{"formula": "CuGaOS", "sg": "P21/c", "case": "(001)-oriented surface, 5.9 Å slab", "xc": "DFT-LDA", "electron affinity [eV]": 3.9}
{"formula": "ReTe2", "sg": "P-1", "case": "2D sheet, 1 layer thick", "xc": "HSE06+D3", "mean electron effective mass [electron masses]": 1.21}
{"formula": "Bi2La2PSc2", "sg": "I4/mmm", "case": "neutral vacancy on the lanthanum sublattice (V_La), 35-atom simulation cell", "xc": "optPBE-vdW", "density of states within about 0.4 eV of the Fermi level [states/eV per atom]": 0.853}
{"formula": "Sc5Sb4Se", "sg": "Immm", "xc": "r²SCAN", "lattice constant a [Å]": 4.094, "lattice constant b [Å]": 5.814, "lattice constant c [Å]": 20.55, "density [g/cm³]": 5.370, "mean distance to the nearest neighbour [Å]": 2.882, "shortest distance between two atoms [Å]": 2.839}
{"formula": "Al2Cu8NiRu", "sg": "P3m1", "case": "neutral ruthenium on the copper site (Ru_Cu) (site 8 of 8), 36-atom simulation cell, with respect to the elemental phases", "xc": "GGA-PBEsol", "formation energy [eV]": 0.0}
{"formula": "Ti3SiCN", "sg": "P-3m1", "case": "neutral N vacancy, 48-atom cell", "xc": "r²SCAN", "mean outward shift of the defect site's first shell of neighbours [Å]": 0.050, "largest shift of a host atom [Å]": 0.068}
{"formula": "ClMnO3Sr2", "sg": "P4/nmm", "xc": "HISS", "largest spin moment on one atom [μB]": 3.457}
{"formula": "GaInSrZn2", "sg": "I4mm", "case": "(100)-oriented surface, 8.8 Å slab", "xc": "HSE12s", "remark": "doubtful: it includes the strain energy of another functional's geometry", "surface energy [J/m²]": 0.8}
{"formula": "Ir2Si2TaZr", "sg": "P21/m", "case": "niobium substituting for tantalum (Nb_Ta), 1-in-4 replacement", "xc": "GGA-PBEsol", "density of states within about 0.4 eV of the Fermi level [states/eV per atom]": 0.482}
{"formula": "Ca2N4SnZr", "sg": "P2/m", "case": "neutral vacancy on the calcium sublattice (V_Ca) (site 1 of 2), 32-atom simulation cell, with respect to the elemental phases", "xc": "HSE", "remark": "doubtful: it includes the strain energy of another functional's geometry", "formation energy [eV]": 6.3}
{"formula": "Cs2LiCrBr6", "sg": "P-3m1", "xc": "HSE", "calculated band gap [eV]": 2.9}
{"formula": "ordered Si0.5Ge2.5N4", "sg": "Pm", "case": "neutral vacancy on the germanium sublattice (V_Ge) (site 3 of 5), 28-atom simulation cell", "xc": "r²SCAN", "remark": "doubtful", "largest spin moment on one atom [μB]": 0.632}
{"formula": "Ba3Fe2InO9", "sg": "P-3m1", "case": "neutral vacancy on the iron sublattice (V_Fe), 30-atom simulation cell", "xc": "AM05", "remark": "doubtful", "spin polarisation near the Fermi level [%]": -14.02, "net spin moment of the cell [μB]": 10.27}
{"formula": "Nb2PtS4Se2", "sg": "C2/m", "case": "2D sheet, 2-layer stack", "xc": "r2SCAN+SOC", "work function [eV]": 5.4}
{"formula": "AlNi2", "sg": "Pnma", "xc": "r²SCAN", "density of states within about 0.4 eV of the Fermi level [states/eV per atom]": 0.598}
{"formula": "Ag2GaInSr", "sg": "Imm2", "case": "(010)-oriented surface, 4.5 Å slab", "xc": "vdW-DF-C09", "work function [eV]": 3.4}
{"formula": "F8MgO2V2", "sg": "C2/m", "case": "2D sheet, 2-layer stack", "xc": "rVV10", "ionization potential [eV]": 9.8}
{"formula": "La2PdRu", "sg": "Fm-3m", "case": "neutral vacancy on the ruthenium sublattice (V_Ru), 32-atom simulation cell, with respect to the elemental phases", "xc": "PET-OMAD-S (machine-learned potential)", "formation energy [eV]": -0.2}
{"formula": "Pt7Zn2", "sg": "P-31m", "xc": "WC", "density of states within about 0.4 eV of the Fermi level [states/eV per atom]": 0.723}
{"formula": "Cu8Pt", "sg": "I4/mmm", "case": "neutral vacancy on the copper sublattice (V_Cu) (next to 11 Cu and 1 Pt), 27-atom simulation cell", "xc": "GGA-PBEsol", "density of states within about 0.4 eV of the Fermi level [states/eV per atom]": 0.331}
{"formula": "AlIn5P6", "sg": "C2", "case": "neutral vacancy on the indium sublattice (V_In) (site 2 of 3), 36-atom simulation cell, with respect to the elemental phases", "xc": "HSE", "remark": "doubtful: it includes the strain energy of another functional's geometry", "formation energy [eV]": 5.6}
{"formula": "Au2CuNi3Sn6", "sg": "P-31m", "xc": "r²SCAN", "lattice constant a [Å]": 7.081, "lattice constant c [Å]": 5.251}
{"formula": "3R-AgO2Sc", "case": "(11-20)-oriented surface, 8.0 Å slab", "xc": "MACE-MPA-0 (machine-learned potential)", "surface energy [J/m²]": 1.0}
{"formula": "TaMo8", "sg": "I4/mmm", "xc": "r²SCAN", "density of states within about 0.4 eV of the Fermi level [states/eV per atom]": 0.506}